As measured, RbNiCl3 (P63/mmc) has an ordered moment of 1.6 μB (for Ni, extrapolated to 0 K). According to PBE, RbNiCl3 in P63/mmc has a maximum site-projected spin moment of 1.479 μB.
At the PBEsol level, Si5CGe4 in Cm shows a unit-cell edge length a of 6.453 Å, a b-axis lattice constant of 18.83 Å and a unit-cell edge length c of 3.728 Å.
According to PBEsol, a Ge-for-Sb substitution (site 1 of 3) in a sheet of BiSb$_3$Se$_2$Te$_4$ (substituted fraction x = 1/6) (remark: doubtful) has a substitution energy E$_{sub}$ of 0.57 eV.
At the PBE level, In$_2$Ga$_2$Al$_2$Sb$_5$As in Pm shows a theoretical VBM–CBM gap of 0.00 eV.
At the MACE-MPA-0+D3(BJ) (machine-learned potential) level, ZnHfO3 in R3c shows a V/N of 11.7 Å³/atom.
According to PET-OMat-S (machine-learned potential), Ta$_3$TiGe$_2$Si$_6$ in C2 has a formation energy per atom of -0.42 eV per atom.
According to optB88-vdW, the (11-20) surface of TaNbN2 in P-6m2 (8.9 Å film) (remark: doubtful: it includes the strain energy of another functional's geometry) has a surface energy γ of 2.81 J/m2.
According to PBE, a Ta-for-Nb substitution in L21 NbFe$_2$Al (substituted fraction x = 1/8) has a unit-cell edge length a of 5.907 Å, a mean dopant–neighbour distance over the 8 closest atoms of 2.558 Å and a change in cell volume per atom of -0.007 %.